Simulation summary

| Formula | Symmetry | System | experiment | Method | Remark | Result |
|---|---|---|---|---|---|---|
| Cu4Ag5 (10-11) surface | #164 | 9.5 Å thick film | - | r²SCAN+SOC | - | WF 4.27 eV |
| TiNi3Y2Ge4 | #115 | Pd_Ni defect (8-fold site), sublattice concentration 1/12 | - | DFT-LDA | doubtful: it includes the strain energy of another functional's geometry | ΔE_sub -0.64 eV |
| ordered Ge2.5Si1.5C (010) surface | #44 | 7.3 Å thick film | - | r²SCAN+SOC | doubtful: it includes the strain energy of another functional's geometry | surface energy γ 1.02 J m⁻² |
| Al2La8Ge (001) surface | #12 | 20.1 Å thick film | - | DFT (PBEsol) | - | calculated energy gap 0.00 eV |
| GaZn3Y4 | #166 | - | - | PET-OMat-S (machine-learned potential) | - | elastic stiffness constant C44 30.66 GPa; maximum zone-centre vibrational frequency of the computational cell 154.2 cm⁻¹; Poisson's ratio (Voigt–Reuss–Hill average) 0.250; longitudinal sound velocity vl (polycrystalline) 4.301 km s⁻¹; S-wave velocity of the polycrystalline material 2.482 km s⁻¹; Debye temperature from elastic wave velocities 288.9 K |
| Y5Zn2Bi | I4/mcm | neutral Y vacancy (12-fold site), 32-atom cell | - | r²SCAN+D3(BJ)-ATM+SOC | - | mean density of states in a window of roughly ±0.4 eV centred on EF 0.793 states/eV per atom |
| ZrHfS2Te2 | #12 | - | - | r²SCAN+D3(BJ) | - | E_f -1.42 eV atom⁻¹ |
| rock-salt zinc(II) oxide | #225 | As_Zn defect, sublattice concentration 1/16 | undoped ZnO (wurtzite, P63mc): band gap = 3.37 eV (bulk) | MS2 | - | calculated largest spacing between adjacent energy levels near the Fermi level 0.783 eV; calculated occupied-unoccupied gap 0.000 eV |
| AgIr3La2Sb4 | #115 | Pt_Ir defect (4-fold site), sublattice concentration 1/12 | - | r2SCAN meta-GGA | - | mean density of states in a window of roughly ±0.4 eV centred on EF 0.411 states/eV per atom |
| Cu2Y3GdO8 | #38 | - | - | HSE06 hybrid DFT | doubtful | total magnetic moment per atom 0.50 μ_B/atom |
| Ni4Hf3As4 | #42 | neutral Ni_As defect (site 2 of 2), 33 atoms/cell | - | PBEsol+U | - | calculated occupied-unoccupied gap 0.000 eV |
| CuBa2P2O8 | - | (001) slab, ~13 Å thick | - | DFT (PBEsol) | not the ground state | total magnetic moment per atom 0.08 μ_B/atom |
| Pb3SeTe2 (100) surface | #129 | 11.3 Å thick film | - | HSE06 hybrid DFT | doubtful | surface energy γ 0.27 J m⁻² |
| breyite (calcium metasilicate) | - | Cu_Ca defect (site 3 of 3), sublattice concentration 1/6 | - | SOGGA | - | net spin magnetisation per cell 0.999 Bohr magnetons; largest on-site spin moment 0.578 Bohr magnetons |
| PdRhScY | #44 | - | - | PET-MAD-S 1.6 (machine-learned potential) | - | VRH shear modulus G 32.00 GPa; Hill-averaged Young's modulus 87.02 GPa; ΔE_mix vs. Fm-3m Sc2RhPd and Fm-3m Y2RhPd 36.64 meV per atom; Poisson's ratio (Voigt–Reuss–Hill average) 0.359; longitudinal sound velocity vl (polycrystalline) 4.410 km s⁻¹; S-wave velocity of the polycrystalline material 2.065 km s⁻¹ |
| AuCe2P2O | #12 | - | - | optPBE-vdW | - | total magnetic moment per atom 0.27 μ_B/atom |
| PtMn | P4/mmm | Si substituting for Pt, 1 in 16 | - | DFT (PBEsol) | - | net spin magnetisation per cell 0.000 Bohr magnetons |
| Zn3Pt4Mn | #47 | - | - | r2SCAN meta-GGA | - | mean density of states in a window of roughly ±0.4 eV centred on EF 0.231 states/eV per atom; spin polarization near EF -6.31 %; VRH shear modulus G 74.03 GPa; Hill-averaged Young's modulus 196.8 GPa; largest on-site spin moment 4.177 Bohr magnetons; Poisson's ratio (Voigt–Reuss–Hill average) 0.329 |
| NiRu5Nb4 (110) surface | #12 | 8.0 Å thick film | - | r2SCAN meta-GGA | - | surface energy γ 2.75 J m⁻² |
| RuPd2NiGe2 | P42/nmc | (100) surface, 5.5 Å film | - | r2SCAN meta-GGA | - | mean nearest-neighbor separation 2.421 Å; film thickness (nucleus to nucleus) 3.828 Å; shortest nearest-neighbor distance 2.371 Å |
| Au | C2/m | (110) surface, 9.9 Å film | Au (fcc, Fm-3m): work function = 5.2 eV (single crystal, (110) face) | HSE06 hybrid DFT | - | WF 5.25 eV |
| Hf2MoRu | P4/mmm | - | - | PET-OMat-S (machine-learned potential) | without LO-TO splitting | maximum zone-center phonon frequency (no LO-TO splitting) 191 cm⁻¹ |
| Al2NiTi (110) surface | #123 | 4.0 Å thick film | - | HSE06 hybrid DFT | - | mean density of states in a window of roughly ±0.2 eV centred on EF 0.248 states/eV per atom; spin polarization near EF -17.10 %; largest on-site spin moment 0.846 Bohr magnetons |
| SnSi3 | Pmmn | (100) surface, 12.1 Å film, hydrogen-capped | - | DFT-LDA | - | electron affinity (EA) 3.78 eV |